Formula & Symmetry & Case & Theory & Number of N atoms inserted per formula unit \\
\hline
orthorhombic LuMn4Si3 & Cmcm & element: N & the filling of voids (a learned potential's choice of filling) & 1 \\